DFT results

Q: What does DFT-r2SCAN give for CsAgFeF6 (C2/c)?
A: The maximum altermagnetic splitting ΔE_max is 0.19 eV and the average altermagnetic (AM) splitting of opposite-spin bands is 0.039 eV.

Q: What does DFT-r2SCAN give for hexagonal Ni2MnS3 (P6_3/mcm, no. 193)?
A: The maximum altermagnetic splitting ΔE_max is 0.71 eV, the average altermagnetic (AM) splitting of opposite-spin bands is 0.171 eV and the E(lowest non-altermagnetic order) − E(lowest altermagnetic order) is 115.3 meV per magnetic atom.

Q: What does DFT-r2SCAN give for monoclinic NaNd2RuO6 (P2_1/c, no. 14)?
A: The maximum altermagnetic splitting ΔE_max is 0.12 eV, the average altermagnetic (AM) splitting of opposite-spin bands is 0.020 eV and the E(lowest non-altermagnetic order) − E(lowest altermagnetic order) is 0.5 meV per magnetic atom.

Task: estimate the r2SCAN+U result for SnMo2F8 (Cm).
Answer: maximum altermagnetic splitting ΔE_max 0.12 eV, average altermagnetic (AM) splitting of opposite-spin bands 0.021 eV and E(lowest non-altermagnetic order) − E(lowest altermagnetic order) 0.1 meV per magnetic atom